DFT results

Task: estimate the DFT-LDA result for S8 Sn3 Ti1 [R$\bar{3}$m, rhombohedral].
Answer: elastic Debye temperature 308.5 K

Task: estimate the r2SCAN meta-GGA result for ZrSn3S8 [R-3m].
Answer: elastic Debye temperature 295.5 K

Q: What does r2SCAN meta-GGA give for YBi2O4Cl [P4/mmm]?
A: The elastic Debye temperature is 302.8 K.

Q: What does DFT (PBE) give for Al1 In1 O6 Sc2 [R3, rhombohedral]?
A: The elastic Debye temperature is 597.8 K.